monoclinic CuPtI6 (C2/m) / SG4 (remark: doubtful: it includes the strain energy of another functional's geometry) / E_f: -0.24 eV/atom